Computed values

MoVTa10 in I4/mmm | MACE-MPA-0 (machine-learned potential) | formation energy per atom: -0.02 eV atom⁻¹
Ag4TiMg in Cmmm | DFT-PBEsol | formation energy per atom: -0.10 eV atom⁻¹
Pb2CdBeP4 in I-4 | DFT (r2SCAN) | formation energy per atom: -0.03 eV atom⁻¹
Al4Ca in I4/mmm | DFT-PBEsol | formation energy per atom: -0.18 eV atom⁻¹
GaPd2ZnSr in I-4m2 | DFT (r2SCAN) | formation energy per atom: -0.63 eV atom⁻¹
Sc4Te3 in R-3m | rVV10 | formation energy per atom: -0.83 eV atom⁻¹
SnSe in Cmc2_1 | DFT (LDA) (remark: doubtful: it includes the strain energy of another functional's geometry) | formation energy per atom: -0.41 eV atom⁻¹; vs observed: SnSe (Pnma): formation enthalpy = -88.6 kJ/mol
Ti4AgSiN2 in P-6m2 | hybrid DFT (HSE06) | formation energy per atom: -1.14 eV atom⁻¹
YCaS2 in P6_3/mmc | DFT (r2SCAN) | formation energy per atom: -2.32 eV atom⁻¹
Rb2SrIn in P4/mmm | mBEEF | formation energy per atom: 0.15 eV atom⁻¹
AlCuZr in P-6m2 | DFT (r2SCAN) | formation energy per atom: -0.43 eV atom⁻¹
Ni2Ru3CoSc6 in I4mm | SevenNet-l3i5 (machine-learned potential) | formation energy per atom: -0.56 eV atom⁻¹
NbZr2LaO8 in I-4 | hybrid DFT (HSE06) | formation energy per atom: -3.34 eV atom⁻¹
Cd2ZnSeS2 in Cmc21 | r2SCAN+D4 (remark: doubtful: it includes the strain energy of another functional's geometry) | formation energy per atom: -0.84 eV atom⁻¹
GeSi5 in C2/m | DFT (r2SCAN) | formation energy per atom: 0.01 eV atom⁻¹
PtBa3O4 in I4/mmm | DFT-PBEsol | formation energy per atom: -2.15 eV atom⁻¹
CdMgS2 in Pmmn | PET-OMat-S (machine-learned potential) | formation energy per atom: -0.95 eV atom⁻¹
Al2In2PSb3 in R3m | PET-OMAD-S (machine-learned potential) | formation energy per atom: -0.11 eV atom⁻¹
Y6Sb3TeSe2 in C2/m | MACE-MPA-0 (machine-learned potential) | formation energy per atom: -1.41 eV atom⁻¹
K3Au3P2 in R-3m | PBEsol+D3(BJ) | formation energy per atom: -0.43 eV atom⁻¹
Ag2SbAlTe4 in I-4 | PBEsol+D3(BJ) | formation energy per atom: 0.10 eV atom⁻¹
WMoTi2Ge4Si4 in C222 | DFT (LDA) (remark: doubtful: it includes the strain energy of another functional's geometry) | formation energy per atom: -0.39 eV atom⁻¹
W2MoZrN2 in Amm2 | r2SCAN+SOC | formation energy per atom: -0.41 eV atom⁻¹
MgCu2Ga in P4/mmm | DFT (r2SCAN) | formation energy per atom: -0.09 eV atom⁻¹